Computed values

Calculations on aqueous-phase scission of the silicon–oxygen bond in SiH(GeH₃)₂-OH (a molecular model for SiGe) by the HF₂⁻ ion (associative attack at 1 molar etchant, with 3 more water molecules included explicitly) with PBE0-D3(BJ)/SMD//B3LYP-D4 (remark: this method missed its lab check) yield a Gibbs energy barrier at 25 °C (largest rise from the reactants or any minimum reached first) of 58.0 kJ/mol and a log10 of the Eyring rate per bond in s⁻¹ (25 °C, 1 mol/L of etchant) of 2.6. Calculations on the aqueous cleavage of the Si-Si bond of Si(OH)-Si at a corner of a ten-atom cage cut from silicon and capped with H, as on a (111) face (a cluster model of silicon) by water (helped by H3PO4) (associative attack at 1 molar etchant, with 3 more water molecules included explicitly) with r²SCAN-D4/SMD//B3LYP-D4 (remark: this method missed its lab check) yield a Gibbs energy barrier at 25 °C (largest rise from the reactants or any minimum reached first) of 94.2 kJ/mol and a log10 of the Eyring rate per bond in s⁻¹ (25 °C, 1 mol/L of etchant) of -3.7. With DLPNO-CCSD(T)/CBS//B3LYP-D4 plus ωB97M-V/SMD solvation, we obtain for Si–P rupture in SiF₃–PH₂ by HF₂⁻ in aqueous medium (cluster model, Si:P) (associative attack at 1 molar etchant, with 3 more water molecules included explicitly) (remark: this method missed its lab check; rough, as its top isn't a saddle) a Gibbs energy barrier at 25 °C (largest rise from the reactants or any minimum reached first) of 36.7 kJ/mol and a log10 of the Eyring rate per bond in s⁻¹ (25 °C, 1 mol/L of etchant) of 6.4. With PBE0-D3(BJ)/SMD//B3LYP-D4, we obtain for the aqueous cleavage of the In-O bond of In(OH)2(H2O)-OIn(OH)2(H2O) (a cluster model of In2O3) by H2SO4 (3 further explicit waters, etchant at 1 mol/L, its parts already together, a path on which the metal first binds the new group) (remark: this method missed its lab check; the metal has fewer neighbors than in many solids, so may react far more easily than its film; the metal may hold too few waters; ωB97M-V's barriers on metals are below measured ones; forms with a further bridge, which can be much lower, were left out) a Gibbs energy barrier at 25 °C (largest rise from the reactants or any minimum reached first) of 57.5 kJ/mol and a log10 of the Eyring rate per bond in s⁻¹ (25 °C, 1 mol/L of preassociated etchant) of 2.7. Calculations on the aqueous cleavage of the Si-B bond of Si(OH)3-BH3⁻ (a cluster model of boron-doped silicon) by F⁻ (3 further explicit waters, etchant at 1 mol/L, an alternative to the lowest path found, direct path with no adduct) with ωB97M-V/C-PCM//B3LYP-D4 (remark: this method missed its lab check; continuum solvation is poor at so high a charge) yield a Gibbs energy barrier at 25 °C (largest rise from the reactants or any minimum reached first) of 153.9 kJ/mol. Calculations on aqueous Sc-N scission with H₃PO₄ as the etching species (ScCl₂(H₂O)-NHSc(OH)₂(H₂O) cluster for ScN) (pathway with the entering group first bound to the metal, at 1 M etchant with 3 more explicit waters) with LC-ωPBE-D3(BJ)/SMD//B3LYP-D4 (remark: this method missed its lab check; rough, as its top isn't a saddle; the metal has fewer neighbors than in many solids, so may react far more easily than its film; the metal may hold too few waters; ωB97M-V's barriers on metals are below measured ones; forms with a further bridge, which can be much lower, were left out) yield a Gibbs energy barrier at 25 °C (largest rise from the reactants or any minimum reached first, even off the path) of 78.3 kJ/mol and a log10 of the Eyring rate per bond in s⁻¹ (25 °C, 1 mol/L of etchant) of -0.9. Calculations on Si-H oxidation in SiH(GeH₃)(OH)-H (SiGe model cluster) by CH3COOOH(aq) (3 additional explicit water molecules, 1 M etchant, single-step oxidation, alternative to the lowest pathway found) with LC-ωPBE-D3(BJ)/SMD//B3LYP-D4 (remark: this method missed its lab check) yield a Gibbs energy barrier at 25 °C (largest rise from the reactants or any minimum reached first) of 154.1 kJ/mol. Calculations on the aqueous cleavage of the Si-As bond of SiH2(OH)-AsH2 (a cluster model of arsenic-doped silicon) by OH⁻ with N(CH3)4⁺ (3 further explicit waters, etchant at 1 mol/L, its parts already together, associative path) with r²SCAN-D4/SMD//B3LYP-D4 (remark: this method missed its lab check) yield a Gibbs energy barrier at 25 °C (largest rise from the reactants or any minimum reached first) of 55.7 kJ/mol and a log10 of the Eyring rate per bond in s⁻¹ (25 °C, 1 mol/L of preassociated etchant) of 3.0. With r²SCAN-D4/SMD//B3LYP-D4, we obtain for the aqueous cleavage of the Ge-H bond of Ge(GeH3)3-H (a cluster model of germanium) by NH2O⁻ (3 further explicit waters, etchant at 1 mol/L, direct path with no adduct) (remark: this method missed its lab check; ωB97M-V's barriers for Ge and SiGe are far above those from measured etch rates) a Gibbs energy barrier at 25 °C (largest rise from the reactants or any minimum reached first) of 111.9 kJ/mol and a log10 of the Eyring rate per bond in s⁻¹ (25 °C, 1 mol/L of etchant) of -6.8. With ωB97M-V/C-PCM//B3LYP-D4, we obtain for the reaction of Si(NHSiH₃)₂(NH₂)-NHSiH₃ (cluster model of silicon nitride) with HO₂⁻ in water that cleaves the Si-N bond of the cluster while leaving the O-O bond of HO₂⁻ intact (associative attack at 1 molar etchant, with 3 more water molecules included explicitly) (remark: this method missed its lab check; ωB97M-V's Si-N barriers are far below those from measured etch rates) a Gibbs energy barrier at 25 °C (largest rise from the reactants or any minimum reached first) of 57.1 kJ/mol and a log10 of the Eyring rate per bond in s⁻¹ (25 °C, 1 mol/L of etchant) of 2.8. With r²SCAN-D4/SMD//B3LYP-D4, we obtain for scission of the In-O linkage in In(OH)₂(H₂O)-OZn(OH)(H₂O)₂, a cluster model for an oxide containing In, Ga, Zn or Sn such as IGZO or ITO, by HF in water (pathway other than the lowest located, new ligand first coordinates at the metal center, 3 additional waters treated explicitly, 1 molar etchant) (remark: this method missed its lab check; the metal has fewer neighbors than in many solids, so may react far more easily than its film; the metal may hold too few waters; ωB97M-V's barriers on metals are below measured ones; forms with a further bridge, which can be much lower, were left out) a Gibbs energy barrier at 25 °C (largest rise from the reactants or any minimum reached first) of 44.7 kJ/mol. Calculations on acid hydrolysis of the Si–O bond in the SiO₂ cluster model Si(OH)₃-OSi(OH)₂F by aqueous H₃O⁺ (associative attack at 1 molar etchant, with 3 more water molecules included explicitly) with LC-ωPBE-D3(BJ)/SMD//B3LYP-D4 (remark: this method missed its lab check; a structure keeps a stray imaginary mode; probably too high, as the hydronium must stay beside the bond) yield a Gibbs energy barrier at 25 °C (largest rise from the reactants or any minimum reached first) of 89.9 kJ/mol and a log10 of the Eyring rate per bond in s⁻¹ (25 °C, 1 mol/L of etchant) of -3.0. With ωB97M-V/C-PCM//B3LYP-D4, we obtain for the cleavage of the In–O bond by H₂O₂ (O–O bond retained) in water for the In(OH)₂(H₂O)-OIn(OH)₂(H₂O) cluster model of In₂O₃ (pathway with the entering group first bound to the metal, at 1 M etchant with 3 more explicit waters) (remark: this method missed its lab check; the metal has fewer neighbors than in many solids, so may react far more easily than its film; the metal may hold too few waters; ωB97M-V's barriers on metals are below measured ones; forms with a further bridge, which can be much lower, were left out) a Gibbs energy barrier at 25 °C (largest rise from the reactants or any minimum reached first) of 40.7 kJ/mol and a log10 of the Eyring rate per bond in s⁻¹ (25 °C, 1 mol/L of etchant) of 5.7. With ωB97M-V/SMD//B3LYP-D4, we obtain for the aqueous cleavage of the Si-C bond of SiF3-CH2SiH3 (a cluster model of SiC or SiCO) by water (helped by ethylenediamine) (3 further explicit waters, etchant at 1 mol/L, an alternative to the lowest path found, associative path) (remark: this method missed its lab check) a Gibbs energy barrier at 25 °C (largest rise from the reactants or any minimum reached first) of 137.7 kJ/mol. With ωB97M-V/SMD//B3LYP-D4, we obtain for the aqueous cleavage of the Y-O bond of YCl2(H2O)-OY(OH)2(H2O) (a cluster model of Y2O3) by HCl (3 further explicit waters, etchant at 1 mol/L, its parts already together, a path on which the metal first binds the new group) (remark: this method missed its lab check; the metal has fewer neighbors than in many solids, so may react far more easily than its film; the metal may hold too few waters; ωB97M-V's barriers on metals are below measured ones; forms with a further bridge, which can be much lower, were left out) a Gibbs energy barrier at 25 °C (largest rise from the reactants or any minimum reached first) of 52.0 kJ/mol and a log10 of the Eyring rate per bond in s⁻¹ (25 °C, 1 mol/L of preassociated etchant) of 3.7. Calculations on the wet-chemical oxidation of the Si-C bond of the low-k organosilicate model cluster Si(OH)₂F-CH₃ by H₂O₂ with F⁻ in water (multi-step oxidation pathway, 3 extra explicit waters, 1 mol L⁻¹ pre-associated etchant) with r²SCAN-D4/SMD//B3LYP-D4 (remark: this method missed its lab check) yield a Gibbs energy barrier at 25 °C (largest rise from the reactants or any minimum reached first) of 92.8 kJ/mol and a log10 of the Eyring rate per bond in s⁻¹ (25 °C, 1 mol/L of preassociated etchant) of -3.5. With r²SCAN-D4/SMD//B3LYP-D4, we obtain for the aqueous cleavage of the Ga-O bond of Ga(OH)2(H2O)-OIn(OH)2(H2O) (a cluster model of an oxide of In, Ga, Zn or Sn, such as IGZO or ITO) by HF2⁻ (pathway other than the lowest located, new ligand first coordinates at the metal center, 3 additional waters treated explicitly, 1 molar etchant) (remark: this method missed its lab check; the metal has fewer neighbors than in many solids, so may react far more easily than its film; the metal may hold too few waters; ωB97M-V's barriers on metals are below measured ones; forms with a further bridge, which can be much lower, were left out) a Gibbs energy barrier at 25 °C (largest rise from the reactants or any minimum reached first) of 39.6 kJ/mol. Calculations on the oxidation of the Si-Si linkage in Si(SiH₃)(OH)₂-SiH₃ (a molecular model of silicon) in aqueous media with H₂O₂ as the oxidant (1 extra explicit H2O, etchant concentration 1 mol/L, multi-step oxidative route) with r²SCAN-D4/SMD//B3LYP-D4 (remark: this method missed its lab check) yield a Gibbs energy barrier at 25 °C (largest rise from the reactants or any minimum reached first) of 91.2 kJ/mol and a log10 of the Eyring rate per bond in s⁻¹ (25 °C, 1 mol/L of etchant) of -3.2. Calculations on Si-C bond cleavage of SiF₃-CH=CH₂ by HF₂⁻ (aq), a model cluster for low-k dielectric films, pristine or plasma-treated (associative attack at 1 molar etchant, with 3 more water molecules included explicitly) with r²SCAN-D4/SMD//B3LYP-D4 (remark: this method missed its lab check) yield a Gibbs energy barrier at 25 °C (largest rise from the reactants or any minimum reached first) of 65.8 kJ/mol and a log10 of the Eyring rate per bond in s⁻¹ (25 °C, 1 mol/L of etchant) of 1.3. With ωB97M-V/SMD//B3LYP-D4, we obtain for oxidation of the Si-Si bond of SiH(SiH₃)F-SiH₃ (Si cluster model) by H₂O₂(aq) with F⁻(aq) (multi-step oxidation pathway, 3 extra explicit waters, 1 mol L⁻¹ pre-associated etchant) (remark: this method missed its lab check) a Gibbs energy barrier at 25 °C (largest rise from the reactants or any minimum reached first, even off the path) of 53.2 kJ/mol and a log10 of the Eyring rate per bond in s⁻¹ (25 °C, 1 mol/L of preassociated etchant) of 3.5. With DLPNO-CCSD(T)/CBS//B3LYP-D4 plus ωB97M-V/SMD solvation, we obtain for the aqueous cleavage of the Ge-F bond of Ge(OH)3-F by F⁻ (associative attack at 1 molar etchant, with 3 more water molecules included explicitly) (remark: this method missed its lab check) a Gibbs energy barrier at 25 °C (largest rise from the reactants or any minimum reached first) of 30.7 kJ/mol and a log10 of the Eyring rate per bond in s⁻¹ (25 °C, 1 mol/L of etchant) of 7.4. With LC-ωPBE-D3(BJ)/SMD//B3LYP-D4, we obtain for the aqueous cleavage of the Si-O bond of Si(OH)3-OGe(OH)3 (a cluster model of SiGe's oxide) by HF2⁻ with NH4⁺ (associative route in 1 M pre-associated etchant with 3 extra explicit solvent waters) (remark: this method missed its lab check) a Gibbs energy barrier at 25 °C (largest rise from the reactants or any minimum reached first) of 47.4 kJ/mol and a log10 of the Eyring rate per bond in s⁻¹ (25 °C, 1 mol/L of preassociated etchant) of 4.5. With PBE0-D3(BJ)/SMD//B3LYP-D4, we obtain for the aqueous cleavage of the Si-P bond of SiH2(OH)-PH2 (a cluster model of phosphorus-doped silicon) by F⁻ with NH4⁺ (associative route in 1 M pre-associated etchant with 3 extra explicit solvent waters) (remark: this method missed its lab check) a Gibbs energy barrier at 25 °C (largest rise from the reactants or any minimum reached first) of 45.3 kJ/mol and a log10 of the Eyring rate per bond in s⁻¹ (25 °C, 1 mol/L of preassociated etchant) of 4.9. With r²SCAN-D4/SMD//B3LYP-D4, we obtain for the Si–H hydrolysis step for Si(SiH₃)(OH)₂-H in water, facilitated by NH₃ (silicon cluster model) (3 additional explicit waters, etchant concentration 1 mol/L, associative mechanism, alternative to the lowest-energy path located) (remark: this method missed its lab check) a Gibbs energy barrier at 25 °C (largest rise from the reactants or any minimum reached first) of 51.8 kJ/mol. Calculations on the aqueous cleavage of the Si-C bond of SiH-CH2 at a corner of the cage Si4(CH2)6, whose other corners bear H (a cluster model of SiC) by HF (dissociative (D) path, alternative to the lowest located, +3 explicit H2O, 1 M etchant) with r²SCAN-D4/SMD//B3LYP-D4 (remark: this method missed its lab check) yield a Gibbs energy barrier at 25 °C (largest rise from the reactants or any minimum reached first) of 184.4 kJ/mol. Calculations on aqueous-phase scission of the tin–oxygen bond in Sn(OH)-OSnOH (a molecular model for SnO) by the OH⁻ ion (explicit solvation by 3 extra waters, 1 molar etchant, hydrolytic mechanism) with ωB97M-V/C-PCM//B3LYP-D4 (remark: this method missed its lab check; rough, as its top isn't a saddle; the metal has fewer neighbors than in many solids, so may react far more easily than its film; the metal may hold too few waters; ωB97M-V's barriers on metals are below measured ones; forms with a further bridge, which can be much lower, were left out) yield a Gibbs energy barrier at 25 °C (largest rise from the reactants or any minimum reached first) of 37.8 kJ/mol and a log10 of the Eyring rate per bond in s⁻¹ (25 °C, 1 mol/L of etchant) of 6.2. Calculations on aqueous-phase scission of the silicon–oxygen bond in Si(OSiH₃)(OH)₂-OH (a molecular model for SiO₂) by the H₂F₃⁻ ion (3 additional explicit waters, etchant concentration 1 mol/L, associative mechanism, alternative to the lowest-energy path located) with ωB97M-V/SMD//B3LYP-D4 (remark: this method missed its lab check) yield a Gibbs energy barrier at 25 °C (largest rise from the reactants or any minimum reached first) of 45.6 kJ/mol. With PBE0-D3(BJ)/SMD//B3LYP-D4, we obtain for the cleavage of the Al–O bond by H₂O₂ (O–O bond retained) in water for the AlCl₂(H₂O)-OAl(OH)₂(H₂O) cluster model of Al₂O₃ (pathway with the entering group first bound to the metal, at 1 M etchant with 3 more explicit waters) (remark: this method missed its lab check; the metal has fewer neighbors than in many solids, so may react far more easily than its film; the metal may hold too few waters; ωB97M-V's barriers on metals are below measured ones; forms with a further bridge, which can be much lower, were left out) a Gibbs energy barrier at 25 °C (largest rise from the reactants or any minimum reached first) of 59.5 kJ/mol and a log10 of the Eyring rate per bond in s⁻¹ (25 °C, 1 mol/L of etchant) of 2.4. With r²SCAN-D4/SMD//B3LYP-D4, we obtain for the Si–H hydrolysis step for Si(SiH₃)₂(OH)-H in water, facilitated by H₃PO₄ (silicon cluster model) (3 additional explicit H₂O, etchant at 1 mol L⁻¹, alternative pathway (direct, no adduct) rather than the lowest found) (remark: this method missed its lab check) a Gibbs energy barrier at 25 °C (largest rise from the reactants or any minimum reached first) of 93.5 kJ/mol. With r²SCAN-D4/SMD//B3LYP-D4, we obtain for aqueous Si–Si hydrolysis of the silicon model cluster SiH₂(SiH₃)–SiH₃ (direct reaction in pure water with no adduct, 4 more waters included explicitly, alternative to the lowest route found) (remark: this method missed its lab check) a Gibbs energy barrier at 25 °C (largest rise from the reactants or any minimum reached first) of 118.0 kJ/mol. Calculations on the aqueous oxidation of the Si-C bond of Si(OSiH3)2(OH)-CH3 (a cluster model of a low-k organosilicate) by H2SO5 (3 further explicit waters, etchant at 1 mol/L, its parts already together, multistep oxidation) with r²SCAN-D4/SMD//B3LYP-D4 (remark: this method missed its lab check; B3LYP-D4 and ωB97M-V disagree, so the saddle may be misplaced) yield a Gibbs energy barrier at 25 °C (largest rise from the reactants or any minimum reached first) of 110.2 kJ/mol and a log10 of the Eyring rate per bond in s⁻¹ (25 °C, 1 mol/L of preassociated etchant) of -6.5. With DLPNO-CCSD(T)/CBS//B3LYP-D4 plus ωB97M-V/SMD solvation, we obtain for OH⁻-induced splitting of the Hf–N bond in the oxidized hafnium nitride surface model HfF₃-NH₂ under aqueous conditions (explicit solvation by 3 extra waters, 1 molar etchant, hydrolytic mechanism) (remark: this method missed its lab check; the metal has fewer neighbors than in many solids, so may react far more easily than its film; the metal may hold too few waters; ωB97M-V's barriers on metals are below measured ones) a Gibbs energy barrier at 25 °C (largest rise from the reactants or any minimum reached first) of 55.8 kJ/mol and a log10 of the Eyring rate per bond in s⁻¹ (25 °C, 1 mol/L of etchant) of 3.0.